First-principles data

When the (100) surface of NbMoAs4 in C2/m (4.2 Å film) is calculated with r2SCAN+rVV10, the vacuum work function is 4.4 eV.
We ran DFT (PBEsol) on the (110) surface plane of tetragonal Co2 Fe3 Ni1 in P4/mmm (8.0 Å film) and found that its vacuum work function is 4.9 eV.
We ran DFT (PBEsol) on the (010) surface plane of orthorhombic ordered PtGe₀.₅Si₀.₅ in Pmc2₁ (12.1 Å film) and found that its vacuum work function is 4.7 eV.
We ran r2SCAN meta-GGA on the (010) surface of CaPtGa in Pnma (6.6 Å film) and found that its vacuum work function is 3.3 eV.
We ran DFT (PBE) on the (11-20) surface of L11 PtCo in R-3m (5.4 Å film) and found that its vacuum work function is 4.9 eV.
We ran r2SCAN meta-GGA on the (110) surface plane of tetragonal Cr1 N5 Ti3 Zr1 in I4mm (6.4 Å film) and found that its vacuum work function is 2.7 eV.
Measurements on TaSi2 (P6222) find a work function of 4.71 eV (298 K). When the (001) surface of TaSi2 in I4/mmm (8.2 Å film) is calculated with DFT (PBEsol), the vacuum work function is 4.2 eV.
When a (100)-oriented slab of Si1 Ti1 (about 11 Å thick) is calculated with DFT (PBEsol), the vacuum work function is 3.9 eV.
When the (100) surface of Mo2CoS4 in C2/m (11.3 Å film) is calculated with r2SCAN meta-GGA, the vacuum work function is 3.9 eV.
We ran WC on a (010)-oriented slab of O4 Ru1 Ti1 (about 13 Å thick ({110} on the underlying tetragonal axes)) and found that its vacuum work function is 5.6 eV.
When a (110) film of LaAlGe (about 8 Å thick, with Ga for the outermost Al) is calculated with DFT-LDA, the vacuum work function is 3.7 eV.
We ran HSE06 hybrid DFT on Te substituting for Br in a sheet of Ge2PBr (12.5% Te) and found that its vacuum work function is 5.6 eV.
As measured, NiSi (Pnma) has a work function of 4.84 eV. We ran DFT (PBEsol) on the (001) surface plane of MnP-type NiSi (8.3 Å film) and found that its vacuum work function is 4.5 eV.
When a (10-10) film of NiTe (about 14 Å thick) is calculated with DFT-LDA, the vacuum work function is 4.7 eV.
When the (110) surface plane of tetragonal Al1 As1 W1 in I4mm (11.6 Å film) is calculated with DFT (PBEsol), the vacuum work function is 4.2 eV.
We ran DFT (PBEsol) on the (010) surface of HfWO4 in Cmmm (6.9 Å film) and found that its vacuum work function is 3.9 eV.
We ran LDA+SOC on an atomically thin sheet of monoclinic Hf1 Se2 Te2 Zr1 in P2/m (2 layers) and found that its vacuum work function is 5.2 eV.
In the lab, WO2 (P21/c) shows a work function of 4.95 eV. When the (110) surface plane of rutile WO₂ (3.5 Å film) is calculated with r2SCAN meta-GGA, the vacuum work function is 5.7 eV.
When the (010) surface plane of MnP-type CrP (4.5 Å film) is calculated with DFT (PBEsol) (remark: doubtful), the vacuum work function is 4.7 eV.
We ran DFT-LDA on the (001) surface of ReSTe in F-43m (15.1 Å film) and found that its vacuum work function is 4.9 eV.
When the (110) surface of AgCuZn2 in P4/mmm (6.4 Å film) is calculated with PBE+D3, the vacuum work function is 4.5 eV.
When an atomically thin sheet of 1T-TiSe₂ in P3̄m1 (2 layers) is calculated with SCAN (remark: doubtful), the vacuum work function is 5.4 eV.
As measured, MnO2 (β, P42/mnm) has a work function of 5.38 eV (pyrolytic, high vacuum after heat treatment). When the (100) surface of ramsdellite MnO2 in Pnma (9.0 Å film) is calculated with PBE+U (remark: not the ground state), the vacuum work function is 7.1 eV.
When a (110)-oriented slab of Hf1 Ru1 (about 11 Å thick, with Ga for the outermost Hf) is calculated with DFT (PBEsol), the vacuum work function is 4.6 eV.
Experiment gives NbSi2 (P6222) a work function of 4.34 eV. We ran DFT (PBE) on the (001) surface plane of C11b NbSi₂ in I4/mmm (8.2 Å film) and found that its vacuum work function is 4.1 eV.
When the (11-20) surface of InGaTe2 in R-3m (8.5 Å film) is calculated with BLYP, the vacuum work function is 4.3 eV.
When the (100) surface plane of orthorhombic Ge1 Pd1 Pt1 Si1 in Pmn2₁ (5.4 Å film) is calculated with r2SCAN+rVV10, the vacuum work function is 4.8 eV.
When the (112̄0) surface plane of rhombohedral Co1 Rh1 in R3̄m (9.1 Å film) is calculated with r2SCAN meta-GGA, the vacuum work function is 4.4 eV.
Experimentally, Ni1 Si2 (Fm-3m) has a work function of 5.03 eV. We ran DFT (PBE) on the (112̄0) surface plane of trigonal Ni1 Si2 in P3̄m1 (7.1 Å film) and found that its vacuum work function is 4.4 eV.
When the (001) surface of HfTa2Ge6 in C222 (20.5 Å film) is calculated with r2SCAN+rVV10, the vacuum work function is 4.3 eV.
When the (112̄0) surface plane of hexagonal Cl1 Cu2 N2 Sc1 in P6̄m2 (4.8 Å film) is calculated with AM05, the vacuum work function is 4.5 eV.
When the (001) surface of MnP in Pnma (8.7 Å film) is calculated with DFT (PBE) (remark: doubtful), the vacuum work function is 5.2 eV.